Simulation summary

Formula	System	Theory	Remark	Result
bilayer of GaSe-type GaInS2 (S-Ga-In-S from the bottom) on SnSe2 in AbC CaaC stacking	stacking sequence read from the bottom up, capital letters denote anions, lattice-matched by strain	rev-vdW-DF2	not checked against measurements	Δφ (electrostatic potential in vacuum, above minus below) -218.9 mV
a bilayer of H-WSeTe (Se-W-Te from the bottom) in AbA CaC stacking	sites lettered from the bottom, anions in capitals	rev-vdW-DF2	not checked against measurements	Δφ (electrostatic potential in vacuum, above minus below) 1307.4 mV; interlayer shear mode frequency in the rigid-layer approximation 13.2 1/cm; rigid-layer breathing mode frequency 23.7 1/cm
antiparallel bilayer of CdI2-type ZnBr2 on GaSe in AbbA CbA stacking	stacking sequence read from the bottom up, capital letters denote anions, lattice-matched by strain	HSE06-D3(BJ) on r2SCAN+rVV10 geometries	not checked against measurements	Δφ (electrostatic potential in vacuum, above minus below) 78.6 mV
bilayer of boron phosphide on MoSSe (Se-Mo-S from the bottom) midway between AbA Bc and AbA Ca stacking	stacking sequence read from the bottom up, capital letters denote anions, lattice-matched by strain	HSE06-D3(BJ) on r2SCAN+rVV10 geometries	not checked against measurements	Δφ (electrostatic potential in vacuum, above minus below) -628.7 mV
a bilayer of MoSiGeN4 (N-Si-N-Mo-N-Ge-N from the bottom) on WSi2N4 in AbBcBbA BaAcAaB stacking	sites lettered from the bottom, anions in capitals, strained to a common lattice	rev-vdW-DF2 in Quantum ESPRESSO on VASP's geometries	not checked against measurements; a Janus layer's step is sensitive to this code's pseudopotentials	Δφ (electrostatic potential in vacuum, above minus below) -586.0 mV
bilayer of BiTeI (Te-Bi-I from the bottom) in AbC CbA stacking	stacking listed bottom to top, anions in uppercase	HSE06-D3(BJ) on r2SCAN+rVV10 geometries	not checked against measurements	Δφ (electrostatic potential in vacuum, above minus below) -858.4 mV
ZrSSe stacked AbC BaC on a HfSe2 layer, its Se side down and S side up (Se-Zr-S)	stacking sequence read from the bottom up, capital letters denote anions, lattice-matched by strain	rev-vdW-DF2	not checked against measurements	Δφ (electrostatic potential in vacuum, above minus below) -83.1 mV; interlayer shear mode frequency in the rigid-layer approximation 13.9 1/cm; rigid-layer breathing mode frequency 31.5 1/cm
bilayer of GaSe-type GaInS2 (S-Ga-In-S from the bottom) on PtSe2 in AbC BaaB stacking	stacking sequence read from the bottom up, capital letters denote anions, lattice-matched by strain	optB86b-vdW	not checked against measurements	Δφ (electrostatic potential in vacuum, above minus below) -322.0 mV; interlayer shear mode frequency in the rigid-layer approximation 15.9 1/cm; rigid-layer breathing mode frequency 26.6 1/cm
a bilayer of SnSSe (S-Sn-Se from the bottom) on ZrSe2 in AbC CbA stacking	sites lettered from the bottom, anions in capitals, strained to a common lattice	HSE06-D3(BJ) on r2SCAN+rVV10 geometries	not checked against measurements	Δφ (electrostatic potential in vacuum, above minus below) 388.5 mV
parallel-stacked bilayer WSi2N4 (AbBcBbA BcCaCcB)	P⊥ = 8 GPa, sites bottom → top, anions uppercase	HSE06-D3(BJ) on r2SCAN+rVV10 geometries	not checked against measurements	Δφ (electrostatic potential in vacuum, above minus below) 337.4 mV
antiparallel CaBr2 bilayer built from CdI2-type layers, AbC AcB stacked	stacking listed bottom to top, anions in uppercase	r2SCAN+rVV10	not checked against measurements	Δφ (electrostatic potential in vacuum, above minus below) -38.8 mV; ⟨φ⟩_top − ⟨φ⟩_bottom (layer averages of the electrostatic potential at the atoms) -37.4 mV; net number of electrons transferred per unit area from the lower layer to the upper layer 0.66 ×10¹² cm⁻²
a parallel bilayer of MgCl2 on PtSe2 in AbC BcA stacking	sites lettered from the bottom, anions in capitals, strained to a common lattice	HSE06-D3(BJ) on r2SCAN+rVV10 geometries	not checked against measurements	Δφ (electrostatic potential in vacuum, above minus below) 109.0 mV
bilayer of H-MoSeTe (Se-Mo-Te from the bottom) in AbA CaC stacking	stacking listed bottom to top, anions in uppercase	HSE06-D3(BJ) on r2SCAN+rVV10 geometries	not checked against measurements	Δφ (electrostatic potential in vacuum, above minus below) 1558.7 mV
a bilayer of GaSe-type Ga2SSe (S-Ga-Ga-Se from the bottom) on PtSe2 in AbC AbbA stacking	sites lettered from the bottom, anions in capitals, strained to a common lattice	optB86b-vdW	not checked against measurements	Δφ (electrostatic potential in vacuum, above minus below) 390.2 mV; interlayer shear mode frequency in the rigid-layer approximation 17.2 1/cm; rigid-layer breathing mode frequency 23.6 1/cm
bilayer of GaSe-type Ga2SeTe (Se-Ga-Ga-Te from the bottom) on SnSe2 in AbC BccB stacking	stacking sequence read from the bottom up, capital letters denote anions, lattice-matched by strain	HSE06-D3(BJ) on r2SCAN+rVV10 geometries	not checked against measurements	Δφ (electrostatic potential in vacuum, above minus below) 384.7 mV
GaS multilayer of 4 layers with stacking sequence AbbA, CaaC, AbbA, BaaB	stacking listed bottom to top, anions in uppercase	HSE06-D3(BJ) on r2SCAN+rVV10 geometries	not checked against measurements	Δφ (electrostatic potential in vacuum, above minus below) -0.4 mV; vertical electric polarisation P_2D (upwards taken as positive) -0.004 pC/m
bilayer of GaSe-type Ga2SSe (Se-Ga-Ga-S from the bottom) on SnS2 in AbC BaaB stacking	stacking sequence read from the bottom up, capital letters denote anions, lattice-matched by strain	rev-vdW-DF2	not checked against measurements	Δφ (electrostatic potential in vacuum, above minus below) -198.3 mV; interlayer shear mode frequency in the rigid-layer approximation 15.4 1/cm; rigid-layer breathing mode frequency 29.0 1/cm
bilayer of GaSe-type GaInS2 (S-In-Ga-S from the bottom) on SnS2 midway between AbC AccA and AbC BaaB stacking	stacking sequence read from the bottom up, capital letters denote anions, lattice-matched by strain	HSE06-D3(BJ) on r2SCAN+rVV10 geometries	not checked against measurements	Δφ (electrostatic potential in vacuum, above minus below) 447.3 mV
parallel bilayer of CdI2-type ZnBr2 on HfSe2 midway between AbC AbC and AbC BcA stacking	stacking sequence read from the bottom up, capital letters denote anions, lattice-matched by strain	rev-vdW-DF2	not checked against measurements	Δφ (electrostatic potential in vacuum, above minus below) 81.8 mV